Computed values

Task: estimate the DFT (PBE) result for TiPtSi₂ (space group Pm) (+3% strain applied along the [100] axis).
Answer: DOS within ~0.4 eV of E_F 0.621 states/eV per atom

Q: What does SCAN give for HfO₂ (space group Pbcn) (remark: doubtful)?
A: The hole conductivity effective mass (directional harmonic mean) is 2.950 mₑ.

Task: estimate the DFT (PBEsol) result for ferroelectric LiNbO₃ (space group R3c).
Answer: a-axis lattice constant 5.133 angstrom, c-axis lattice parameter 13.81 angstrom, density 4.674 g/cm³, ⟨d_NN⟩ 1.917 angstrom and shortest distance between niobium and a neighbouring atom 1.884 angstrom
When it is measured, a = 5.147, c = 13.856 Å (stoichiometric) and the density is 4.64 g/cm³ (trigonal 3m, single crystal).

Task: estimate the DFT (PBEsol) result for anti-CdCl2-type Cs₂O (space group R-3m) (biaxially strained by -2.4% in the (0001) plane).
Answer: lowest zone-center optical phonon frequency (negative if imaginary) 50.78 cm^-1, average ε_∞ 4.777 and directionally averaged long-wavelength refractive index 2.186